First-principles data

We ran r2SCAN molecular dynamics on the recoil ejection of Cl from the surface of amorphous HfO2 with 6.7 OH per nm², then modified (added HCl: 0.8 per nm²) (kick along the outward normal to the Cl atom, which has 1 Cl-Hf bond to the surface and lies 1.27 Å below the highest atom, 1.19 nm² cell at 0 K) (remark: not checked against measurements; a learned potential made the glass) and found that its outward kinetic energy left to the Cl once it has escaped (estimated after a recoil of 8.343 eV) is 1.90 eV.